Computed values

compound  symmetry  functional  result
Cs2Cd3F8  C2/m  r2SCAN  electron mass (along b) 0.53 m_e; electron mass (at 2° from c) 0.54 m_e; electron mass (at 2° from the normal to the bc plane) 0.69 m_e
W3Ru3Pt2  Pmmm  r2SCAN  reflectance (450 nm) 62 %; reflectance (550 nm) 64 %; reflectance (633 nm) 66 %; reflectance (650 nm) 66 %
TlAu3O6  C2/m  r2SCAN+rVV10  electron effective mass 1.40 m_e
Ba3(BO3)Br3  P-1  r2SCAN+rVV10  electron effective mass 0.47 m_e
Y2Ni6SiB  R-3m  r2SCAN  electrons per atom (filled shells, B 2p) 2.9; band centre from the Fermi level (filled shells, B 2p) -4.51 eV
Y2RuInC  P4/mmm  r2SCAN  shear modulus 58.1 GPa; Young's modulus 149 GPa; Poisson ratio 0.28; density 6.80 g/cm³; hydrostatic bulk modulus 107 GPa; universal anisotropy index 1.4
NiZr6Br15  Im-3m  r2SCAN+rVV10  magnetisation 0.019 T; spin polarisation at Fermi level 94 %
La8P3Se4F  R-3m  r2SCAN+rVV10  mean Bader charge (La) 1.56 e; mean Bader charge (P) -1.93 e; mean Bader charge (Se) -1.45 e; mean Bader charge (F) -0.91 e
CaIrPdSn2  P4/nmm  r2SCAN  absorption of a small sphere in water (400 to 700 nm) 30 μm²/μm³; absorption of a small sphere in water (700 to 1350 nm) 5.1 μm²/μm³
Sr4CuGa3  Pmm2  r2SCAN  reflectance (450 nm) 47 %; reflectance (550 nm) 46 %; reflectance (633 nm) 51 %; reflectance (650 nm) 52 %
Ba2As6O11  P1  r2SCAN  volume 16.9 Å³/atom
Zr3Tc  Immm  r2SCAN  unscreened plasma energy of free electrons 4.43 eV; least unscreened plasma energy over polarisations 4.25 eV; lowest plasmon 10.22 eV; sunlight absorbed by an opaque piece 42 %; daylight through a 10 nm film 18 %; width of hyperbolic range 0.00 eV
Eu2Mg3H10  C2/m  r2SCAN  nearest neighbours (Mg–H) 1.85 Å; nearest neighbours (Eu–H) 2.42 Å
YMgIn  P63/mmc  r2SCAN  bulk modulus 58 GPa
Rb(H2Se)(SeH)  Cmc21  r2SCAN+rVV10  hole mass (along c) 3.3 m_e; hole mass (along b) 5.5 m_e; hole mass (along a) 10 m_e
InNbF5  Imma  r2SCAN  volume 19.2 Å³/atom
BaAu2SnS4  I222  r2SCAN+rVV10  distance to the next valence band 1.30 eV
K2AgFeCl6  P21/c  r2SCAN+U+rVV10  hole mass (along b) 0.64 m_e; hole mass (along a) 0.74 m_e
AuVTe4  C2/m  r2SCAN+rVV10  states at Fermi level with spin-orbit coupling 0.25 per eV per atom
EuPtSb  Pnma  r2SCAN  volume 23.4 Å³/atom
Ca3Pd2Ag7  R-3m  r2SCAN  volume 20.5 Å³/atom
CaNiAs  P-6m2  r2SCAN  interband ε2 (0.5 eV) 0.59; interband ε2 (0.75 eV) 32; interband ε2 (1 eV) 13; interband ε2 (1.25 eV) 8.9; interband ε2 (1.5 eV) 7.8; interband ε2 (2 eV) 6.5
BaAgScSe2S  Cmcm  r2SCAN  bulk modulus 54 GPa
Pd2PtGa2  Cmc21  r2SCAN  nearest neighbours (Pd–Ga) 2.53 Å; nearest neighbours (Pt–Ga) 2.55 Å